{"formula": "Ba3V4O13", "sg": "C2/c, monoclinic", "xc": "RPBE", "remark": "it relaxed far from the starting structure; of the electrons alone, at long wavelengths", "n": 1.81, "double refraction": 0.0392}
{"formula": "USi3", "sg": "Pm-3m", "xc": "r2SCAN meta-GGA", "formation energy per atom [eV atom⁻¹]": -0.3, "measured": "formation enthalpy = -31.6 kcal/mol (298 K)"}